Simulation summary

SiO2-covered Si(001) (model #4), O atom (bonded to 2 Si at 1.61 Å with an angle of 142°; 2.5 Å into the amorphous SiO2 from the interface) in a stack by HSE06 (remark: one small model of the interface) => IAO atomic charge of oxygen in the electronic ground state -0.93 e
amorphous InGa3Zn2O8 capped with amorphous Al2O3, O atom (bonded to 2 Al at 1.76 to 1.91 Å and 1 In at 2.11 Å; 0.9 Å into the amorphous Al2O3 from the interface) in a stack by HSE06 (remark: one small model of the interface) => IAO atomic charge of oxygen in the electronic ground state -0.88 e
Al-doped HfO2/SiO2 on Si(001), O atom (bonded to 2 Si at 1.60 to 1.67 Å with an angle of 137°; 3.2 Å from the defect's centre; 1.0 Å into the amorphous SiO2 from the Si/SiO2 interface at the channel's lower face) at a Si dangling bond (backed by three Si) (charge -1; 0.4 Å into the Si from the Si/SiO2 interface at the channel's lower face) in a stack by HSE06 (remark: one small model of the interface) => IAO atomic charge of oxygen in the electronic ground state -0.91 e
Hf0.5Zr0.5O2/SiO2 (IL)/Si(001), O atom (bonded to 2 Si at 1.64 to 1.65 Å with an angle of 167°; 2.6 Å into the amorphous SiO2 from the Si/SiO2 interface at the channel's lower face) in a stack by HSE06 (remark: one small model of the interface) => IAO atomic charge of oxygen in the electronic ground state -0.92 e
amorphous SiO2 capped with amorphous Al2O3, O atom (bonded to 3 Al at 1.72 to 1.96 Å; 3.1 Å from the defect's centre; 5.2 Å into the amorphous Al2O3 from the interface) at an O vacancy (charge -2; 4.4 Å into the amorphous Al2O3 from the interface) in a stack by HSE06 (remark: one small model of the interface; includes a wider rearrangement of the stack) => IAO atomic charge of oxygen in the electronic ground state -0.90 e
amorphous InGaZnO4 capped with amorphous SiO2, O atom (bonded to 1 Si at 1.60 Å and 1 In at 2.01 Å with an angle of 136°; 1.5 Å from the defect's centre; 1.1 Å into the amorphous SiO2 from the interface) at interstitial H (charge +1; at the interface) in a stack by HSE06 (remark: one small model of the interface; includes a wider rearrangement of the stack) => IAO atomic charge of oxygen in the electronic ground state -0.90 e
o-Hf0.5Zr0.5O2(100) on a-SiO2, O atom (bonded to 2 Si at 1.67 to 1.70 Å, 1 Zr at 2.48 Å and 1 Hf at 2.53 Å; 0.3 Å into the amorphous SiO2 from the interface) in a stack by HSE06 (remark: one small model of the interface; the alloy is an ordered stand-in) => IAO atomic charge of oxygen in the electronic ground state -0.88 e
amorphous-Al2O3/β-Ga2O3(-201) stack, O atom (bonded to 2 Al at 1.82 to 1.90 Å and 2 Ga at 2.15 to 2.22 Å; 1.2 Å into the amorphous Al2O3 from the interface) in a stack by HSE06 (remark: one small model of the interface; the glass has partly ordered) => IAO atomic charge of oxygen in the electronic ground state -0.82 e
SiO2/GaN (polar faces), O atom (bonded to 3 Si at 1.72 to 1.81 Å; 4.6 Å from the defect's centre; 3.0 Å into the amorphous SiO2 from the interface at the Ga face (0001) of GaN) at an O vacancy (charge +2; 1.2 Å into the amorphous SiO2 from the interface at the Ga face (0001) of GaN) in a stack by HSE06 (remark: one small model of the interface; atoms move off their sites) => IAO atomic charge of oxygen in the electronic ground state -0.85 e
amorphous InGaZnO4 capped with amorphous HfO2, O atom (bonded to 1 H at 0.97 Å and 2 Hf at 2.23 to 2.25 Å; bonded to the added H; at the interface) at interstitial H (charge +1; 0.4 Å into the amorphous HfO2 from the interface) in a stack by HSE06 (remark: one small model of the interface; includes a wider rearrangement of the stack) => IAO atomic charge of oxygen in the electronic ground state -0.78 e
Al2O3 on cation-terminated In0.5Ga0.5As(001), O atom (bonded to 3 Al at 1.78 to 1.83 Å; 2.5 Å from the defect's centre; 2.5 Å into the amorphous Al2O3 from the interface) at an O vacancy (charge 0; 3.3 Å into the amorphous Al2O3 from the interface) in a stack by HSE06 (remark: one small model of the interface; the alloy is an ordered stand-in) => IAO atomic charge of oxygen in the electronic ground state -0.90 e
SiO2 on 4H-SiC(1-100), O atom (bonded to 1 C at 1.47 Å and 1 Si at 1.65 Å with an angle of 128°; 1.2 Å into the amorphous SiO2 from the interface) in a stack by HSE06 (remark: one small model of the interface) => IAO atomic charge of oxygen in the electronic ground state -0.66 e
amorphous Al2O3 on amorphous In3GaZn2O8, O atom (bonded to 3 Al at 1.77 to 2.09 Å; 0.4 Å into the amorphous Al2O3 from the interface) in a stack by HSE06 (remark: one small model of the interface) => IAO atomic charge of oxygen in the electronic ground state -0.89 e
amorphous Al2O3 capped with amorphous ZrO2, O atom (bonded to 3 Al at 1.73 to 2.00 Å; 4.0 Å from the defect's centre; 2.6 Å into the amorphous Al2O3 from the interface) at interstitial H (charge -1; 0.3 Å into the amorphous ZrO2 from the interface) in a stack by HSE06 (remark: one small model of the interface) => IAO atomic charge of oxygen in the electronic ground state -0.91 e
Al2O3 layer on the (001) surface of germanium, O atom (bonded to 1 Ge at 1.72 Å and 1 Al at 1.78 Å with an angle of 164°; 1.4 Å into the amorphous Al2O3 from the interface) in a stack by HSE06 (remark: one small model of the interface) => IAO atomic charge of oxygen in the electronic ground state -0.83 e
amorphous SiO2 capped with amorphous La2O3, O atom (bonded to 3 La at 2.28 to 2.31 Å; 5.7 Å into the amorphous La2O3 from the interface) in a stack by HSE06 (remark: one small model of the interface) => IAO atomic charge of oxygen in the electronic ground state -0.68 e